Crystal, Symmetry, System, Theory, Remark, Result
3R-MoS2, R3m, Ga on Mo's site, DD-RSH-CAM, a charge may not be stable; this method missed its lab check, (-2/-3) level relative to the valence band maximum 1.23 eV; (-2/-3) level's depth below the conduction band minimum 0.15 eV
gaseous TaCl5(thf), -, thf: tetrahydrofuran, PBE0-D3(BJ), -, "minimum Ta-Cl distance from the central atom to a ligand 2.264 Å; max. Ta-Cl bond length (central atom to ligand) 2.330 Å; Ta-O bond length (central atom to ligand) 2.218 Å; intrinsic atomic orbital charge on the central Ta 1.34 e; q_Bader(Ta), central atom 2.71 e"
a-InGaZnO4 obtained at a quenching rate of 3 K ps⁻¹, -, "O atom (bonded to 1 In, 2 Ga and 1 Zn; 3.39 Å from the defect) at interstitial H (charge -1; as H on metal; nearest metals Ga at 1.7 Å, Zn at 1.9 Å, Ga at 2.4 Å, Ga at 2.6 Å and Ga at 3.2 Å)", r²SCAN, "not checked against measurements; a learned potential made the glass; usually not the lowest form at this charge; without the cell's charged background, about 0.2 eV higher per unit of positive charge; with the core hole its sign may differ", "O 1s binding energy shift in the initial-state approximation, relative to the O mean in the pristine film -0.18 eV; initial-state ΔBE(O 1s) vs. the same atom without the defect -0.29 eV"
Si vacancy with added 2 H near the interface of SiO2 on the polar faces of 4H-SiC, -, "3.2 Å into the 4H-SiC from interface 1, the Si face, (0001), of 4H-SiC against SiO2", HSE06, one site in one model; a broken-symmetry spin state, "total spin moment in charge state 0 0.00 μB; largest atomic Hirshfeld spin population, on C, charge state 0 -0.56 μB"
Si(001)–Si3N4 interface, -, Si atom (bonded to 4 Si at 2.39 to 2.61 Å; 2.4 Å from the defect's centre; 2.3 Å into the Si from the interface) at a Si vacancy with added 2 H (charge 0; 4.3 Å into the Si from the interface) in a stack, HSE06, one small model of the interface, ground-state intrinsic atomic orbital charge q_IAO of Si -0.13 e
titanium mononitride, -, "V_Ti-mediated Sn_Ti diffusion, path: the lowest for long-range travel", RPBE, a rival form or path lies close; not checked against measurements, "lowest eigenvalue of the saddle-point elastic dipole tensor relative to the orientation-averaged ground state (positive for lattice expansion) 4.9 eV; second-largest eigenvalue of the migration dipole tensor P_sad − ⟨P_gs⟩, ground state averaged over its orientations, positive sign for dilation 7.3 eV; largest eigenvalue of ΔP_ij = P_ij(saddle) − ⟨P_ij(ground state)⟩ averaged over orientations (positive for lattice expansion) 24.7 eV"
amorphous SiO2 surface with an OH density of 4.1 nm⁻², -, "reaction O-H* + Hf(OiPr)4 → O-Hf(OiPr)3* + iPrOH (Hf(OiPr)4 = tetraisopropoxohafnium) at a full inhibitor layer of acetic acid (bound by AcOH + OH* → C2H3O2* + H2O; 3.4 per nm²), less one molecule per cell,, 1.45 nm² cell", rev-vdW-DF2//r²SCAN+rVV10, not checked against measurements; one patch of a glass that a learned potential made; the separated products may be too high; the slab has a lower form, "reaction energy including product desorption, relative to the separated reactants -0.77 eV"
C54 TiSi2, Fddd, "interstitial O, in the lowest form on its migration path", PBEsol, a rival form or path lies close; not checked against measurements, V_rel 8.1 Å^3
individual silver atom adsorbed on Si(111) whose outermost atoms are each terminated by one hydrogen atom, -, -, r²SCAN+rVV10, may depend on the cell and k-mesh, "nearest H neighbor distance at the minimum-energy binding site 2.42 Å; adatom height at the lowest-energy site, relative to the outermost atom of the clean surface 0.02 Å; Bader partial charge at the energetically preferred site 0.15 e; abs(μ_spin) on the adatom (Hirshfeld, lowest site) 0.19 μB"
bare Ru(0001) slab, -, "dicarbonyl(cyclopentadienyl)(ethyl)ruthenium adsorbed on a full inhibitor layer of (dimethylamino)trimethylsilane (bound by SiMe3(NMe2) → SiC5H14N* + ½ H2; 1.9 per nm²), 1.57 nm² cell", optB88-vdW//r²SCAN+rVV10, not checked against measurements, "energy of molecular adsorption, with negative values meaning bound -0.66 eV"
hydroxylated (0001) surface of α-Al2O3 with a bridging OH density of 15.3 nm⁻², -, "C atom (in C3H7Cl2Si; bonded to 2 H and 2 C) of the adsorbed product of the step O-H* + Si(nPr)Cl3 → O-Si(nPr)Cl2* + HCl, coverage 0.73 per nm²", r²SCAN ΔSCF on r²SCAN+rVV10 geometries, "its lab check passed, but had no case like this; the product may have lower forms", "C 1s core ionization energy (relative to the vacuum level of the surface with no adsorbate, calibrated using one experimental peak) 288.91 eV"
aqueous half-reaction [Ru(H2PO4)(H2O)5]²⁺ + e⁻ ⇌ [Ru(H2PO4)(H2O)5]⁺, -, "ligand, in any protonation state: phosphate", LC-ωPBE-D3(BJ)/SMD//B3LYP-D4 with no outer waters and a literature proton hydration energy, the same calculation in ωB97M-V/SMD missed its lab check; the method's mean absolute error on like measurements is 0.44 V, standard reduction potential E° versus the standard hydrogen electrode 0.45 V